Computed values

Formula, Space group, System, Functional, Remark, Result, measured
CsI2, C2/m, shear strain of +2.25% between the [010] and [100] directions, HSE06, -, computed lowest direct bandgap 2.634 eV; E(ε) − E(0) 0.233 meV atom⁻¹; stress in shear 0.054 GPa, -
InGa2B2As5, R3m, under 1.5 GPa pressure, HSE06, -, computed lowest direct bandgap 0.254 eV, -
CdO, Fm-3m, +1.2% biaxial strain in the (001) plane, HISS, doubtful, computed lowest direct bandgap 3.298 eV, unstrained CdO (Fm-3m): smallest direct gap = 2.2 eV
Se2S, C2, +1.2% isotropic strain within the (010) plane, HSE06+D3(BJ), -, computed lowest direct bandgap 2.175 eV, -